Computed values

Task: estimate the LDA result for GeSi$_2$O$_6$ (space group C2) (under uniaxial strain of +0.8% in the [100] direction).
Answer: electron effective mass 0.59 m_e